With HSE06, we obtain for a neutral S vacancy in Cs2Zn3S4 (space group Ibam) (36-atom cell, from the pure elements) (remark: doubtful: it includes the strain energy of another functional's geometry) a defect formation energy of 3.38 eV.
Calculations on a neutral Te self-interstitial (Te_i) in Ba2Bi2O2Te3 (space group C2/m) (supercell size: 27 atoms, reference: pure elements) with rev-vdW-DF2 (remark: doubtful: it includes the strain energy of another functional's geometry) yield a defect formation energy of 2.09 eV.
Calculations on neutral C in an interstitial position (C_i) in Ba2TaRuO6 (space group P4/mmm) (supercell size: 30 atoms, reference: pure elements) with HSE06 (remark: doubtful: it includes the strain energy of another functional's geometry) yield a defect formation energy of 2.91 eV.
With PBEsol, we obtain for a neutral Pb vacancy defect (Vac_Pb) in RbPb2Br5 (space group I4/mcm) (supercell size: 32 atoms, reference: pure elements) a defect formation energy of 3.61 eV.
Calculations on a neutral Ge-on-Si antisite (Ge_Si) (site 1 of 4) in Ge2Si (space group Cm) (in the germanium-rich limit, using a cell of 72 atoms) with r²SCAN yield a defect formation energy of 0.06 eV.
With LDA, we obtain for neutral O in an interstitial position (O_i) in Ca2Pt3Zn (space group R-3m) (supercell size: 24 atoms, reference: pure elements) (remark: doubtful: it includes the strain energy of another functional's geometry) a defect formation energy of -2.21 eV.
Calculations on a neutral As vacancy (site 1 of 2) in B3N2As (space group P3m1) (48-atom cell, from the pure elements) with SOGGA (remark: doubtful: it includes the strain energy of another functional's geometry) yield a defect formation energy of -0.36 eV.
Calculations on a neutral Co-on-Ti antisite in TiCrCo2 (space group P4/mmm) (32-atom cell, from the pure elements) with r²SCAN+rVV10 (remark: doubtful) yield a defect formation energy of 1.41 eV.
Calculations on a neutral Hf self-interstitial (Hf_i) in HfTiMo2N2 (space group Pm) (supercell size: 24 atoms, reference: pure elements) with r²SCAN yield a defect formation energy of 7.21 eV.
With r²SCAN, we obtain for a neutral Sb self-interstitial (Sb_i) in In7P6Sb (space group R3m) (supercell size: 42 atoms, reference: pure elements) a defect formation energy of 2.93 eV.
With PET-MAD-S 1.6 (machine-learned potential), we obtain for a neutral Y vacancy defect (Vac_Y) in Mg3Y3PdCuAl (space group P3) (supercell size: 27 atoms, reference: pure elements) a defect formation energy of 2.68 eV.
With PET-OMat-S (machine-learned potential), we obtain for a neutral In vacancy defect (Vac_In) in Y5InAl2 (space group Fmmm) (supercell size: 32 atoms, reference: pure elements) a defect formation energy of 2.52 eV.